At the DFT-PBEsol level, the band of the skeletal bend at N bonded to two C and Hf (mixed with the skeletal bend at Hf bonded to five C, two N and O; one mode per cell) at the reacting site before the step O-H* + O-Hf(C5H5)(NMe2)2* → (O)2Hf(C5H5)(NMe2)* + HNMe2 (earlier: HfCp(NMe2)3 binds at O-H and loses NMe2 as HNMe2) on a-SiO2 with 4.1 surface OH sites per nm² (in-plane cell area of 1.5 nm²) (remark: not checked against measurements; one small patch, and a learned potential made the glass; less sure, as it couples to atoms that were held) shows an IR band intensity per simulation cell (electric field along the surface normal) of 4.1 km/mol.
At the rev-vdW-DF2 level, the band of the symmetric Hf-Cl stretch of Cl bonded to Hf (one mode per cell) at the reacting site after the step Si-H* + HfCl4 → Si-HfCl3* + HCl on H-passivated Si(100)-2×1 surface made up of H–Si–Si–H dimers (in-plane cell area of 1.2 nm²) (remark: not checked against measurements; the product may have lower forms) shows an IR band intensity per simulation cell (electric field along the surface normal) of 5.6 km/mol.
According to rev-vdW-DF2, the band of the bend of OH bonded to two Hf (mixed with the rock of CH3 bonded to Si; the lower in wavenumber of 2 such; one mode per cell) at the reacting site after the step O-H* + SiMe3Cl → O-SiMe3* + HCl on hydroxylated (-111) face of monoclinic-phase HfO2 with singly coordinated OH at 2.3 nm⁻² and bridging OH at 2.3 nm⁻² (in-plane cell area of 1.3 nm²) (remark: not checked against measurements; the product may have lower forms) has an IR band intensity per simulation cell (electric field along the surface normal) of 1.8 km/mol.
According to rev-vdW-DF2, the band of the O-H stretch of hydrogen-bonded OH bonded to two Al (one mode per cell) on a-Al2O3 with 7.2 surface OH sites per nm² (in-plane cell area of 1.1 nm²) (remark: not checked against measurements; one small patch, and a learned potential made the glass) has an IR band intensity per simulation cell (electric field along the surface normal) of 61 km/mol.
According to HSE06-D3(BJ), the band of the symmetric N-H stretch of hydrogen-bonded NH2 bonded to Si (6 modes per cell) on β-Si3N4(10-10) surface terminated with 4.5 NH2 and 4.5 NH per nm² (in-plane cell area of 1.3 nm²) (remark: not checked against measurements) has an IR band intensity per simulation cell (electric field along the surface normal) of 23 km/mol.